Computed values

r2SCAN+U gives CsCrF3 (space group I4/mcm) a conduction-band effective mass of 2.60 m_0.
r2SCAN+rVV10 predicts that LiHSO4 (space group P21/c) has a conduction-band effective mass of 0.61 m_0.
r2SCAN+U gives Sr3BiMn2Ti2O12 (space group C2/m) a conduction-band effective mass of 2.70 m_0.
r2SCAN+rVV10 gives Cs5NaCl6 (space group C2/m) a conduction-band effective mass of 0.45 m_0.
r2SCAN+U gives SnVF5 (space group Immm) a conduction-band effective mass of 42.00 m_0.
r2SCAN gives trirutile Al2TeO6 a conduction-band effective mass of 0.48 m_0.
r2SCAN+U predicts that Li5CrCl8 (space group Cmmm) has a conduction-band effective mass of 4.70 m_0.
r2SCAN+rVV10 predicts that Sr2AgBiS4 (space group P2/m) has a conduction-band effective mass of 0.40 m_0.
r2SCAN+rVV10 gives Cs2NiFeS4 (space group Fddd) a conduction-band effective mass of 2.10 m_0.
r2SCAN+U+rVV10 predicts that Na2V3Br8 (space group R-3m) has a conduction-band effective mass of 2.30 m_0.
r2SCAN+rVV10 predicts that Ra4TeSe3 (space group Pmmm) has a conduction-band effective mass of 0.44 m_0.
r2SCAN predicts that Ca3C3Cl2 (space group Cmcm) has a conduction-band effective mass of 0.71 m_0.
r2SCAN+rVV10 predicts that Sr14Sn3As12 (space group R3) has a conduction-band effective mass of 2.10 m_0.
r2SCAN+U predicts that RbCeSn2Br8 (space group P-1) has a conduction-band effective mass of 26.00 m_0.
r2SCAN+U predicts that CoPdP2O7 (space group C2) has a conduction-band effective mass of 2.50 m_0.
r2SCAN predicts that ordered LaOI0.5Cl0.5 (space group P4mm) has a conduction-band effective mass of 1.00 m_0.